## orthorhombic In7As5Sb2 in Immm, #71, neutral point defect V_In (site 2 of 4), 28-atom supercell
DFT (r2SCAN) results
density of states within about 0.4 eV of the Fermi level: 0.536 states/eV per atom